orthorhombic SrCuO2 (001) surface, 8.0 Å film | WC | IP 3.67 eV
AgCuIn4 (100) surface in I422, 10.2 Å film | DFT-PBEsol | E_vac − E_F 4.05 eV
MnFe (101) surface in P4/mmm, 7.9 Å film | DFT (LDA) (remark: doubtful) | average DOS within approximately ±0.2 eV of the Fermi level 1.357 states/eV per atom
Hf2TiC3 in P-3m1 | PET-OMAD-S (machine-learned potential) | V/N 11.5 Å³/atom
SnSb2S2Te2 in R3m, sheet, 1 layer | DFT-r2SCAN (remark: doubtful: it includes the strain energy of another functional's geometry) | enthalpy of formation -0.19 eV per atom
NbWCr2N2 (100) surface in P4/nmm, 4.5 Å film | DFT-PBE (remark: doubtful) | surface energy per unit area 2.79 J m-2
MnSiN2 in Pna21 | DFT-r2SCAN | largest single-site spin moment (m_max) 3.865 Bohr magnetons
CdZn2S2Se in P3m1, substitutional gold impurity at the zinc site (next to 3 S and 1 Se), 1 in 8 | WC (remark: doubtful) | cell spin magnetic moment 0.433 Bohr magnetons | largest single-site spin moment (m_max) 0.088 Bohr magnetons
In2GaAsSb2 (010) surface in Imm2, 13.3 Å film | HSE06+D3(BJ) | CBM depth below vacuum 4.19 eV
MoN in P63/mmc, neutral nitrogen interstitial, 32-atom cell | RPBE | average DOS within approximately ±0.4 eV of the Fermi level 0.366 states/eV per atom
YSc3InN5 (010) surface in Imm2, 4.6 Å film | DFT-PBEsol | CBM depth below vacuum 2.72 eV
Ni4InSb (11-20) surface in P-6m2, 8.4 Å film | DFT-PBE | E_vac − E_F 4.52 eV
NiWO4 in P2/c, neutral W-on-Ni antisite, 24-atom cell, from the pure elements | DFT-PBEsol (remark: not the ground state; doubtful) | defect formation energy -0.78 eV
KZnF3 fluoroperovskite, substitutional cadmium impurity at the zinc site, 1 in 8 | DFT-r2SCAN | substitution energy E_sub 0.92 eV
hcp Cu (10-11) surface, 5.9 Å film | PET-OMat-S (machine-learned potential) | surface energy per unit area 1.53 J m-2; vs expt.: Cu (fcc, Fm-3m): mean surface energy 1.7 J/m²
In2SeS in Cm, freestanding sheet, 2 layers | r2SCAN+D3(BJ)-ATM | calculated electronic band gap 1.56 eV
Ga2Al2P3As in R3m, (11-20) surface, 5.9 Å film | DFT (LDA) (remark: doubtful: it includes the strain energy of another functional's geometry) | surface energy per unit area 1.04 J m-2
SrPd2Ge2 in Fmmm | DFT-PBEsol | average DOS within approximately ±0.4 eV of the Fermi level 0.537 states/eV per atom
LaNiSi in I41md, neutral missing silicon atom, 30-atom cell, from the pure elements | PET-OMat-S (machine-learned potential) | defect formation energy 2.12 eV
LaY2LuO6 in P3m1, substitutional tin impurity at the lutetium site, 1 in 4 | vdW-DF (remark: doubtful) | cell spin magnetic moment 1 Bohr magnetons | largest single-site spin moment (m_max) 0.341 Bohr magnetons
HfN (10-10) surface in P63/mmc, 8.1 Å film | DFT-PBE | E_vac − E_F 3.13 eV; vs expt.: HfN (Fm-3m): work function 3.7 eV
Co2Ge (010) surface in Pnma, 7.6 Å film | DFT-PBEsol | E_vac − E_F 4.84 eV
MgLiP (10-10) surface in P-62m, 22.7 Å film | PET-OMat-S+D3(BJ) (machine-learned potential) | surface energy per unit area 1.35 J m-2
rock-salt YBi in Fm-3m, (110) surface, 11.0 Å film | DFT-r2SCAN | E_vac − E_F 3.87 eV